Task: estimate the PBEsol result for Si<sub>Sb</sub> in Mg<sub>6</sub>GaSb (Pmm2) (1 in 4).
Answer: density of states N(E) averaged over approximately E<sub>F</sub> ± 0.4 eV 0.432 states/eV per atom

Q: What does PBE give for neutral V<sub>Te</sub> (next to 1 Mo and 2 Re) in MoReS<sub>2</sub>Te<sub>2</sub> (Imm2) (24-atom cell)?
A: The density of states N(E) averaged over approximately E<sub>F</sub> ± 0.4 eV is 0.395 states/eV per atom.

Task: estimate the PBE result for Hf2ZrC3 (P-3m1).
Answer: density of states N(E) averaged over approximately E<sub>F</sub> ± 0.4 eV 0.146 states/eV per atom

Q: What does PBEsol give for Fe<sub>5</sub>Co<sub>4</sub>Pt (P4/mmm)?
A: The density of states N(E) averaged over approximately E<sub>F</sub> ± 0.4 eV is 0.824 states/eV per atom, the near-E<sub>F</sub> spin polarization is -53.29 % and the largest local magnetic moment (spin contribution) is 2.789 Bohr magnetons.

Task: estimate the PBEsol result for F<sub>O</sub> (6-fold site) in Sr<sub>2</sub>ZrRuO<sub>6</sub> (I4/m) (8.33% F).
Answer: density of states N(E) averaged over approximately E<sub>F</sub> ± 0.4 eV 0.325 states/eV per atom, near-E<sub>F</sub> spin polarization -71.20 %, net magnetic moment of the simulation cell (spin only) 3 Bohr magnetons and largest local magnetic moment (spin contribution) 0.892 Bohr magnetons

Q: What does LDA give for a neutral Si vacancy (site 2 of 9) in CSi3 (Pm) (24-atom cell)?
A: The density of states N(E) averaged over approximately E<sub>F</sub> ± 0.4 eV is 0.187 states/eV per atom.

Task: estimate the PBEsol result for neutral Si<sub>Mo</sub> in MoSi<sub>3</sub>C<sub>4</sub> (P3m1) (32-atom cell) (remark: doubtful: the average over energy may be far from the value at the Fermi level itself, and can even change the other way).
Answer: density of states N(E) averaged over approximately E<sub>F</sub> ± 0.4 eV 0.221 states/eV per atom

Task: estimate the LDA result for Ga<sub>Sn</sub> in ordered Sn<sub>0.5</sub>Ge<sub>0.5</sub> (F-43m) (1 in 16) (remark: doubtful).
Answer: density of states N(E) averaged over approximately E<sub>F</sub> ± 0.4 eV 0.118 states/eV per atom

Task: estimate the PBE result for neutral V<sub>Si</sub> (site 2 of 4) in TaW<sub>3</sub>Si<sub>8</sub> (C2/m) (36-atom cell).
Answer: density of states N(E) averaged over approximately E<sub>F</sub> ± 0.4 eV 0.304 states/eV per atom

Task: estimate the rev-vdW-DF2 result for P<sub>Se</sub> in 1T-PtSe<sub>2</sub> (5.56% P) (remark: doubtful: the average over energy may be far from the value at the Fermi level itself, and can even change the other way).
Answer: density of states N(E) averaged over approximately E<sub>F</sub> ± 0.4 eV 0.286 states/eV per atom

Task: estimate the PBEsol result for Cu substituting for Ni in ThNi2B2C (I4/mmm) (1 in 10).
Answer: density of states N(E) averaged over approximately E<sub>F</sub> ± 0.4 eV 0.497 states/eV per atom

Task: estimate the LAK result for C substituting for B in α-MoB2 (P6/mmm) (1 in 16).
Answer: density of states N(E) averaged over approximately E<sub>F</sub> ± 0.4 eV 0.466 states/eV per atom